{"formula": "GaMe3 adsorbed on Si(110), with one H on each top Si atom", "case": "0.80 intact molecules per nm²", "xc": "r2SCAN+rVV10", "remark": "not checked against measurements", "adsorbate binding energy E_b (more negative = stronger binding) [eV]": -0.41}
{"formula": "acetic acid adsorbed on amorphous SiO2 with 4.1 OH per nm²", "case": "0.69 intact molecules per nm²", "xc": "ωB97M-V//r2SCAN+rVV10", "remark": "the same calculation in r2SCAN+rVV10 missed its lab check; one small patch, and a learned potential made the glass; the surface is metastable, as it has a lower form", "adsorbate binding energy E_b (more negative = stronger binding) [eV]": -1.06}
{"formula": "BH2OH on the (321) surface of molybdenum", "xc": "RPBE//rev-vdW-DF2", "remark": "the same calculation in rev-vdW-DF2 missed its lab check", "adsorption energy ΔE_ads (exothermic negative) [eV]": -1.27, "formation energy w.r.t. BH3(g) + H2O(g) + H2(g) [eV]": -2.58}
{"formula": "propene adsorbed on hydroxylated α-Al2O3(0001), with 15.3 bridging OH per nm²", "case": "coverage 0.73 per nm², intact", "xc": "HSE06-D3//r2SCAN+rVV10", "remark": "not checked against measurements", "adsorbate binding energy E_b (more negative = stronger binding) [eV]": -0.44}
{"formula": "Zn(C2H5)Cl on the (111) surface of iridium", "xc": "RPBE//rev-vdW-DF2", "remark": "the same calculation in rev-vdW-DF2 missed its lab check; a bond is so stretched that an adsorbate may be little more than its pieces; some starts fell apart, so it may be short-lived", "adsorption energy ΔE_ads (exothermic negative) [eV]": -0.55, "formation energy relative to Zn(s), CH4(g), HCl(g) and H2(g) [eV]": 0.59}
{"formula": "NHNH adsorbed on N/Ti-terminated TiN(100)", "xc": "RPBE//rev-vdW-DF2", "remark": "the same calculation in rev-vdW-DF2 missed its lab check", "adsorption energy ΔE_ads (exothermic negative) [eV]": -1.32, "formation energy w.r.t. NH3(g) + H2(g) [eV]": 1.94}
{"formula": "H2O adsorbed at aminated monoclinic HfO2(001) (bridging NH2: 3.8 nm⁻², bridging OH: 3.8 nm⁻²)", "case": "0.95 intact molecules per nm²", "xc": "ωB97M-V//r2SCAN+rVV10", "remark": "not checked against measurements; the surface is metastable, as it has a lower form; at best metastable, as a reacted form is lower in r2SCAN+rVV10", "adsorbate binding energy E_b (more negative = stronger binding) [eV]": -0.87}
{"formula": "SiH4 adsorbed on amorphous Si3N4 (F: 4.3 nm⁻², NH: 4.3 nm⁻²)", "case": "0.86 intact molecules per nm²", "xc": "ωB97M-V//r2SCAN+rVV10", "remark": "not checked against measurements; one small patch, and a learned potential made the glass; the surface is metastable, as it has a lower form", "adsorbate binding energy E_b (more negative = stronger binding) [eV]": -0.33}
{"formula": "SiMe2(NMe2)2 adsorbed on Si0.5Ge0.5(100), with OH on each dimer's Si and H on its Ge, on alternate sides of the row", "case": "0.82 intact molecules per nm²", "xc": "RPBE-D3//r2SCAN+rVV10", "remark": "not checked against measurements; one random arrangement of the alloy", "adsorbate binding energy E_b (more negative = stronger binding) [eV]": -0.88}
{"formula": "Ru(PF3)5 on the (0001) surface of ruthenium", "xc": "rev-vdW-DF2", "remark": "this method missed its lab check", "adsorption energy ΔE_ads (exothermic negative) [eV]": -0.51, "formation energy relative to Ru(s), HF(g), PH3(g) and H2(g) [eV]": -9.81}
{"formula": "TiCl4 on the bare Ta-terminated θ-TaN(0001) surface", "case": "1.12 intact molecules per nm²", "xc": "r2SCAN+rVV10", "remark": "this method missed its lab check; partly dissociated, with a bond stretched by over 18%; the surface is metastable, as it has a lower form; at best metastable, as a reacted form is lower in r2SCAN+rVV10", "adsorbate binding energy E_b (more negative = stronger binding) [eV]": -4.50}